Formula  Space group  Theory  Result
PbMnIn4S8  R3m  DFT (r2SCAN)  average net Bader charge per Pb atom 1.04 e; average net Bader charge per Mn atom 1.29 e; average net Bader charge per In atom 1.42 e; average net Bader charge per S atom -1.00 e
CaMnFeP2  I-4m2  DFT (r2SCAN)  average net Bader charge per Ca atom 1.46 e; average net Bader charge per Mn atom 0.73 e; average net Bader charge per Fe atom 0.39 e; average net Bader charge per P atom -1.29 e
V11Rh  Immm  DFT (r2SCAN)  average net Bader charge per V atom 0.17 e; average net Bader charge per Rh atom -1.84 e
Nb3SBr6Cl  P3m1  r2SCAN+rVV10  average net Bader charge per Nb atom 1.56 e; average net Bader charge per S atom -0.87 e; average net Bader charge per Br atom -0.52 e; average net Bader charge per Cl atom -0.68 e
Nb3W4Mo4  C2/m  DFT (r2SCAN)  average net Bader charge per Nb atom 0.61 e; average net Bader charge per W atom -0.34 e; average net Bader charge per Mo atom -0.12 e
Rb4Th2(P2Se6)3  P-1  r2SCAN+rVV10  average net Bader charge per Rb atom 0.83 e; average net Bader charge per Th atom 2.23 e; average net Bader charge per P atom 0.40 e; average net Bader charge per Se atom -0.57 e
C10H26Cl2N6NiO8  P-1  r2SCAN+rVV10  average net Bader charge per N atom -1.32 e; average net Bader charge per H atom 0.39 e; average net Bader charge per Ni atom 1.38 e; average net Bader charge per C atom 0.77 e; average net Bader charge per O atom -1.24 e; average net Bader charge per Cl atom -0.76 e
Dy2CoGe2  C2/m  DFT (r2SCAN)  average net Bader charge per Dy atom 1.46 e; average net Bader charge per Co atom -0.50 e; average net Bader charge per Ge atom -1.21 e